DD-PBE0 on HSE06 geometries predicts that the Zn-Mg pair (Zn_Ga–Mg_Ga) in gallium nitride (charge -1, spin 1/2, about C1 symmetry, nucleus: Mg with 4 N at 2.01 to 2.10 Å, part of the defect, 2.1 Å from the atom with the most spin) (remark: the isotropic part lacks core polarization) has an isotropic ²⁵Mg hyperfine coupling a of 3.13 MHz and an axial ²⁵Mg hyperfine coupling b (A∥ = a + 2b) of -1.22 MHz.
DD-PBE0 on HSE06 geometries gives the Ga-Ga pair (Ga_Mg–Ga_Mg) in magnesium oxide (charge -1, spin 1/2, about C2h symmetry, nucleus: Mg with 6 O at 2.01 to 2.12 Å, 4.45 Å from the atom with the most spin, mean of 2 alike) (remark: this charge is never the stable one; the isotropic part lacks core polarization) an isotropic ²⁵Mg hyperfine coupling a of -2.67 MHz and an axial ²⁵Mg hyperfine coupling b (A∥ = a + 2b) of -0.25 MHz.
r²SCAN on HSE06 geometries predicts that the Mg-Be pair (Mg_Si–Be_Si) in 4H-silicon carbide (P63mc, #186) (4H polytype, charge 0, spin 1, on the hexagonal site of Si and the hexagonal site of Si, about C1 symmetry, nucleus: Mg with 4 C at 2.13 to 2.16 Å, part of the defect, 2.13 Å from the atom with the most spin) (remark: may be spin-contaminated; the isotropic part lacks core polarization) has an isotropic ²⁵Mg hyperfine coupling a of 6.01 MHz and an axial ²⁵Mg hyperfine coupling b (A∥ = a + 2b) of 0.63 MHz.
r²SCAN on HSE06 geometries predicts that the S-Mg pair (S_C–Mg_C) in cubic diamond (carbon) (charge +1, spin 1/2, about C3v symmetry, nucleus: Mg with 9 C at 1.82 to 2.24 Å and 1 S at 2.16 Å, part of the defect, 1.82 Å from the atom with the most spin) (remark: the isotropic part lacks core polarization) has an isotropic ²⁵Mg hyperfine coupling a of -69.1 MHz and an axial ²⁵Mg hyperfine coupling b (A∥ = a + 2b) of -0.03 MHz.